* orthorhombic Si2N2O (Cmc21), antisite N on the O sublattice, charge +1, spin 1, about Cs symmetry, nucleus: Si with 1 O at 1.62 Å and 3 N at 1.71 to 1.74 Å, 4.17 Å from the atom with the most spin, mean of 2 alike: hybrid DFT (HSE06) (remark: HSE06, which gave the structure, may spread the hole too far; the isotropic part lacks core polarization) principal ²⁹Si hyperfine value (smallest in size) -1.77 MHz, principal ²⁹Si hyperfine value (middle in size) -1.95 MHz, principal ²⁹Si hyperfine value (largest in size) -2.96 MHz
* the aqueous equilibrium [MoO4]²⁻ + C3H6O3 ⇌ [MoO3(C3H4O3)]²⁻ + H2O, ligand, in any protonation state: L-lactate: r2SCAN-D4/SMD//B3LYP-D4 with 12 explicit outer waters (remark: not checked against measurements, and ωB97M-V/SMD's mean absolute error on binding constants is 1.8 log units) log10 of the equilibrium constant at 25 °C 2.9
* Ir(111) with 8.8 F/nm² on the terrace, etch step *IrF3 + *F → IrF4(g) (the Ir is an adatom, and takes F from the terrace), surface area of 1.02 nm² per cell: rev-vdW-DF2//r2SCAN+rVV10 (remark: not checked against measurements; its electronic state is in doubt) activation barrier 0.88 eV, reverse barrier (from the adsorbed products) 0.28 eV
* bixbyite In2O3 (Ia-3), F in an interstitial position: DFT (r2SCAN) Bader charge of the F atom (defect charge -1) -0.81 e
* cubic IrAl (Pm-3m), randomly placed Ir atoms on Al sites, 11.8 defects per 100 lattice sites, i.e. 24% of the Al sublattice: DFT (PBEsol) (remark: a cell changed shape, which a film might not allow) root-mean-square displacement of the atoms from their lattice sites 0.18 Å, largest principal strain against the perfect crystal at equal volume (in any cell, uncertain by up to 2 points) 12.2 %
* zinc-blende SiGe, Fe in an interstitial position, an ordered alloy, charge +1, spin 3/2, about C3v symmetry, nucleus: Si with 4 Ge at 2.38 to 2.44 Å and 1 Fe at 2.50 Å, 2.5 Å from the atom with the most spin: DD-PBE0 on HSE06 geometries net spin on the atom (in its Voronoi cell) 0.019 electrons
* CuAl (C2/m), Mg on Al's site, the 4i Al site whose nearest neighbor is Cu at 2.50 Å, cell with β = 125°: DFT (r2SCAN) (remark: not checked against measurements) formation energy relative to that of Mg's most stable site (extreme Cu-rich limit, where a native defect costs no energy) 0.12 eV, formation energy relative to that of Mg's most stable site (extreme Al-rich limit, where a native defect costs no energy) 0.12 eV, formation energy relative to that of Mg's most stable site (chemical potentials midway between their two extremes) 0.12 eV
* hydroxylated anatase TiO2(001), with 4.7 terminal OH per nm², reaction O-TiCl3* + H2O → O-TiCl2(OH)* + HCl (co-reactant's ligand exchange; following O-H* + TiCl4 → O-TiCl3* + HCl; the grafted Ti is bonded to one O and one OH of the surface), 1.28 nm² cell: transition-state theory on RPBE//r2SCAN+rVV10 (remark: r2SCAN+rVV10 missed its lab check on barriers; a higher saddle may lie on the way; the barrier may be largely the molecule's release from another site) log10 of the rate of crossing the barrier in s⁻¹ (from the gas at 1 Torr, per free site, 100 °C) -0.9, log10 of the rate of crossing the barrier in s⁻¹ (from the gas at 1 Torr, per free site, 200 °C) -0.3, log10 of the rate of crossing the barrier in s⁻¹ (from the gas at 1 Torr, per free site, 300 °C) 0.1, log10 of the rate of crossing the barrier in s⁻¹ (from the gas at 1 Torr, per free site, 400 °C) 0.4, log10 of the rate constant of crossing the barrier in s⁻¹ (from the adsorbed state, 100 °C) 6.6, log10 of the rate constant of crossing the barrier in s⁻¹ (from the adsorbed state, 200 °C) 7.8
* monoclinic ZrO2 (P21/c), vacancy of O, charge 0, on the O site with 4 Zr at 2.15 to 2.27 Å, atom: Zr with 6 O at 2.05 to 2.26 Å, 2.2 Å from the defect: DFT (r2SCAN) (remark: the vacancy's electrons may be shared out unevenly) Bader charge of Zr (ground state) 2.06 e, change in the Bader charge of Zr (from the perfect crystal) -0.60 e
* InGaZnO4 (P2/m), Al on Ga's site next to interstitial O, Ga and Zn ordered in rows, charge -2, atom: Al with 5 O at 1.74 to 2.12 Å, part of the defect: DFT (r2SCAN) Bader charge of Al (ground state) 2.50 e
* H-covered Ge(111) surface, apart from the reacting sites, reaction Br* + H* → HBr(g) (recombinative desorption) at two neighbouring top atoms (Ge-Br and Ge-H), A = 1.25 nm² per surface cell: rev-vdW-DF2//r2SCAN+rVV10 (remark: not checked against measurements) reaction energy (to the separated products) 2.13 eV
* polar orthorhombic (space group No. 29) ZrO2 co-substituted with Al (12.5% of cation sites) and Ti (6.25% of cation sites) plus compensating O-site vacancies (3.12% of O sites), zero pressure, one Zr26Al4Ti2O62 SQS: DFT (PBEsol) mean static permittivity (at fixed strain) 26.6, static permittivity along the long axis a (at fixed strain) 21.7, static permittivity along b (at fixed strain) 28.5, static permittivity along the polar axis c (at fixed strain) 29.6
* polar orthorhombic (Pca21) ZrO2 with Y on 6.25% of the cation sites and compensating vacancies on 1.56% of the O sites, clamped to the polar phase's (111) plane at -1% biaxial strain, in its own lowest orientation, one quasi-random Zr30Y2O63 cell: HSE06 on r2SCAN+rVV10 geometries (remark: not checked against measurements) calculated band gap (counting any defect levels) 4.81 eV
* hexagonal YMgIn (P-62m), relaxed using the r2SCAN functional: LAK + Boltzmann transport with a constant relaxation time (remark: the same calculation in r2SCAN missed its lab check on Hall coefficients for a constant mean free path; the mean Hall coefficient's sign depends on the scattering that is assumed; so anisotropic that a polycrystal's value can lie far from the mean) ordinary weak-field Hall coefficient at 295 K (negative if electron-like) (field along a) -5.59 ×10⁻¹⁰ m³/C, ordinary weak-field Hall coefficient at 295 K (negative if electron-like) (field along c) 110 ×10⁻¹⁰ m³/C, ordinary weak-field Hall coefficient at 295 K (negative if electron-like) (averaged over directions) 33.1 ×10⁻¹⁰ m³/C
* gas-phase reaction ScCl3(NCMe) → ScCl3 + MeCN, NCMe: acetonitrile: r2SCAN-D4//PBE0-D3(BJ) (remark: not checked against measurements) bond dissociation enthalpy at 298 K 132.2 kJ/mol
* SiH3 adsorbed on Si-terminated TaSi2(10-12) precovered with 9.2 Cl per nm², in-plane cell area 1.53 nm²: optB88-vdW//rev-vdW-DF2 (remark: the same calculation in rev-vdW-DF2 missed its lab check on clean surfaces; the surface itself rearranges; the layer rearranges into a higher form than its reference, and a lower one may exist; may include a further rebuilding of the surface; the layer is metastable) formation energy (against SiH4(g) and H2(g)) 0.70 eV, change in adsorption energy from the clean surface (positive if weaker) 1.52 eV
* gaseous GaCl2(dmae), name: dichloro(2-dimethylaminoethoxo)gallium: ωB97M-V//ωB97X-D3(BJ) O 2p share of the orbital emptied by vertical ionization 72 %, H 1s share of the orbital emptied by vertical ionization 13 %, Cl 3p share of the orbital emptied by vertical ionization 7 %, C 2p share of the orbital emptied by vertical ionization 5 %, root-mean-square radius of the orbital emptied by vertical ionization 1.6 Å
* gas-phase reaction InMe2Cl + HF → InMeFCl + CH4: transition-state theory on PBE0-D3(BJ) (remark: not checked against measurements; the barrier from the reactants' complex may be much higher) log10 of the rate per molecule in s⁻¹ under 100 Pa of the co-reactant (200 °C) 0.6, log10 of the rate per molecule in s⁻¹ under 100 Pa of the co-reactant (300 °C) 1.0, log10 of the rate per molecule in s⁻¹ under 100 Pa of the co-reactant (400 °C) 1.4
* unsupported 4-cation-layer HfO2 (110) slab cleaved from the tetragonal P42/nmc phase, orientation given for a 3.6 × 3.6 × 5.2 Å bulk cell, top and bottom each with 2 × (O exchanged for 2 F) per 26 Å²: PBEsol on r2SCAN+rVV10 geometries (remark: not checked against measurements) energy of the crystal that it was cut from relative to the bulk monoclinic (P21/c) phase 134.8 meV per cation
* the reaction Si2H6* → 2 SiH3* on Si-terminated TiSi(210) (axes b < c < a): harmonic transition-state theory on r2SCAN+rVV10//rev-vdW-DF2 (remark: the same calculation in rev-vdW-DF2 missed its lab check on barriers; an adsorbate has partly split) log10 of the forward rate constant in s⁻¹ (200 °C) 6.9, log10 of the forward rate constant in s⁻¹ (300 °C) 8.0, log10 of the forward rate constant in s⁻¹ (400 °C) 8.8
* Si(100)-(2×1):H with one H on each dimer atom, etch step Cl2(g) → Cl (on a further Si) + Cl (on the site's own Si and its neighbour Si), with the surface's Si-Si parted (the first reaction of Cl2 near the Si-H end group's bond of (*Si)2(*SiH)SiH), surface area of 1.18 nm² per cell: rev-vdW-DF2//r2SCAN+rVV10 (remark: not checked against measurements) adsorption energy before reaction (negative if bound) -0.29 eV, reaction energy (from the separated reactants to the product) -1.53 eV
* OSiO adsorbate on Al3Ti(110), Al-terminated: rev-vdW-DF2 (remark: this method missed its lab check; the surface itself rearranges) formation energy (against H2O(g), SiH4(g) and H2(g)) -3.02 eV
* reaction Rh(acac)(cod)* → Rh(CH3C(O)CHC(CH2)O)(cod)* + H* on Rh(111) precovered with 10.2 H per nm², 1.57 nm² cell, acac: acetylacetonate, cod: 1,5-cyclooctadiene: harmonic transition-state theory on r2SCAN+rVV10//rev-vdW-DF2 (remark: the same calculation in rev-vdW-DF2 missed its lab check on clean surfaces' barriers; the slab's lower magnetic state isn't used; may be too fast, as any rise to the separated fragments isn't counted) log10 of the forward rate constant in s⁻¹ (200 °C) 8.3, log10 of the forward rate constant in s⁻¹ (300 °C) 9.2, log10 of the forward rate constant in s⁻¹ (400 °C) 9.8
* an adlayer of SiF on Ni/Si-terminated NiSi(010) (axes b < a < c), 1.16 nm² cell: optB88-vdW//rev-vdW-DF2 (remark: not checked against measurements; the surface itself rearranges; at best metastable in rev-vdW-DF2; a forced packing, past saturation) mean formation energy per adsorbate (13.9 per nm², against HF(g), SiH4(g) and H2(g)) -1.13 eV
* fluorosilicate glass (SiOF) with 7% F (modelled as Si36F8O68), one HCl molecule, at one cell's bottleneck, in a ring of 8 Si and 8 O atoms, centred 2.35 Å from the nearest atom of the undisturbed glass, closest contact H to O 1.61 Å: PBE0-D3(BJ) on r2SCAN+rVV10 geometries (remark: not checked against measurements; the glass is a bond-switching model) barrier to permeation (highest point of the easiest path through the glass, relative to the free gas) 0.49 eV, barrier to diffusion (highest point of the easiest path through the glass, relative to the lowest site) 0.92 eV
* amorphous SiO2 with 4.1 OH per nm², reaction O-H* + Si(OMe)4 → O-Si(OMe)3* + MeOH (first ligand exchange), 1.45 nm² cell: ωB97M-V//r2SCAN+rVV10 (remark: r2SCAN+rVV10 missed its lab check on barriers; a higher saddle may lie on the way; one patch of a glass that a learned potential made) activation barrier (from the adsorbed state) 1.48 eV, transition-state energy (relative to the separated reactants) 0.19 eV, reverse barrier (from the adsorbed products) 1.10 eV
* the reaction WO2I* → WO2* + I* on Si-terminated tetragonal WSi2(112): harmonic transition-state theory on rev-vdW-DF2 (remark: this method missed its lab check on barriers) log10 of the forward rate constant in s⁻¹ (200 °C) 10.7, log10 of the forward rate constant in s⁻¹ (300 °C) 10.9, log10 of the forward rate constant in s⁻¹ (400 °C) 11.1
* SiF4 on Co/Si-terminated CoSi2(110): rev-vdW-DF2 (remark: this method missed its lab check) adsorption energy (negative if bound) -0.22 eV, formation energy (against HF(g), SiH4(g) and H2(g)) -5.37 eV
* CH2NH2* → CH2NH* + H* step on ruthenium/silicon-terminated CsCl-type RuSi(110): rev-vdW-DF2 (remark: not checked against measurements) reaction energy (each species adsorbed separately) 0.29 eV
* 3C-SiC (F-43m) with N on 1.56% of the C sites (7.6×10²⁰ cm⁻³), periodic array of neutral dopants, at the undoped r2SCAN lattice, no spin-orbit coupling: LAK on r2SCAN geometries (remark: not checked against measurements) Fermi level above the conduction band edge (undoped host with as many electrons in jellium) 0.411 eV
* beta-Si3N4, O in an interstitial position next to H in an interstitial position, charge +1, atom: O with 1 H at 0.98 Å and 1 N at 1.49 Å, part of the defect: DFT (r2SCAN) Bader charge of O (ground state) -0.84 e
* gas-phase reaction BH2OCH(CH2N(CH3)2)(CH3) → CH3N(CH3)CH2CHCH2 + BH2OH: transition-state theory on ωB97M-V//PBE0-D3(BJ) with Lindemann falloff (remark: this method missed its lab check on main-group rates) log10 of the rate constant in s⁻¹ (300 °C, in 100 Pa of N2) -10.2